{"formula": "YNbCS", "sg": "R3m", "case": "under 1.5 GPa", "xc": "DFT (PBEsol)", "calculated band gap [eV]": 0.00}
{"formula": "Ge2Bi2Te5", "sg": "Cm", "xc": "HSE06@PBE", "remark": "doubtful: the k-points may have missed a band edge, or a crossing of bands", "calculated band gap [eV]": 0.52}
{"formula": "SnAl2", "sg": "P6222", "xc": "DFT-LDA", "calculated band gap [eV]": 0.00}
{"formula": "RuNi2AgAl4", "sg": "P4/mmm", "xc": "DFT (PBE)", "calculated band gap [eV]": 0.00}
{"formula": "Ba2PCl", "sg": "R-3m", "case": "ε_[11-20] = +1.6%, uniaxial", "xc": "DFT (PBEsol)", "calculated band gap [eV]": 1.03}
{"formula": "ZrSi4C3Ge2", "sg": "R3m", "case": "under 6 GPa", "xc": "GFN1-xTB (tight binding)", "remark": "doubtful: this method may have relaxed the cell to another structure than the given one", "calculated band gap [eV]": 0.00}
{"formula": "niobium diantimonide", "sg": "C2/m", "case": "(010) in-plane biaxial strain of -1.2%", "xc": "r2SCAN meta-GGA", "calculated band gap [eV]": 0.00}
{"formula": "FeTaS4", "sg": "P-6m2", "case": "+1.5% biaxial strain in the (0001) plane", "xc": "PBE+D3(BJ)", "calculated band gap [eV]": 0.00}
{"formula": "AuAlH4", "sg": "Cmmm", "xc": "DFT-LDA", "calculated band gap [eV]": 0.00}
{"formula": "ordered Si0.5Ge0.5", "sg": "P-6m2", "case": "with the lattice vectors of SiSn", "xc": "RPBE", "calculated band gap [eV]": 0.00, "experimental value": "Si0.5Ge0.5 (alloy, amorphous): optical gap 1.43 eV (film, hydrogenated a-Si,Ge:H, about 50 at.% Ge, magnetron sputtered, Tauc plot)"}
{"formula": "KLaZr2O6", "sg": "Pmm2", "xc": "SCAN", "calculated band gap [eV]": 3.80}
{"formula": "ordered Sn0.5Ge0.5Bi2Te4", "case": "sheet", "xc": "HSE06@PBE", "calculated band gap [eV]": 1.02}
{"formula": "cubic perovskite potassium magnesium fluoride", "case": "(110) in-plane biaxial strain of +0.5%", "xc": "GW (G0W0 from PBE)", "calculated band gap [eV]": 11.03}
{"formula": "As3Se2S", "sg": "P-3m1", "xc": "DFT (PBEsol)", "calculated band gap [eV]": 0.00}
{"formula": "InFeNP", "sg": "Pmm2", "xc": "r2SCAN meta-GGA", "calculated band gap [eV]": 0.00}
{"formula": "KLaTi2O6", "sg": "Amm2", "case": "+1.12% shear strain between [100] and [001]", "xc": "PBEsol+U", "calculated band gap [eV]": 2.47}
{"formula": "ordered LiCl0.75Br0.25", "sg": "Cmmm", "case": "ε_[100] = -2%, uniaxial", "xc": "revPBE", "calculated band gap [eV]": 5.47}
{"formula": "GeHf5N8", "sg": "I-4", "xc": "rev-vdW-DF2", "calculated band gap [eV]": 1.76}
{"formula": "LaTiO2S", "sg": "P4/mmm", "xc": "AM05", "calculated band gap [eV]": 0.00}
{"formula": "GeSb2SeTe3", "case": "sheet, in-plane uniaxial ε = +3.6%, ⊥ shortest lattice translation", "xc": "DFT-LDA", "calculated band gap [eV]": 0.35}
{"formula": "Ge2HfSnO6", "sg": "I4mm", "case": "under 6 GPa", "xc": "HSE06@PBE", "calculated band gap [eV]": 2.64}
{"formula": "ordered Sn0.75Ge0.25Se", "sg": "Imma", "xc": "r2SCAN meta-GGA", "calculated band gap [eV]": 0.57}
{"formula": "Al2AsP", "sg": "P3m1", "xc": "HSE06 hybrid DFT", "calculated band gap [eV]": 2.32}
{"formula": "ordered In0.8Al0.2P0.2Sb0.8", "sg": "P4mm", "case": "under 8 GPa", "xc": "DFT-LDA", "calculated band gap [eV]": 0.00}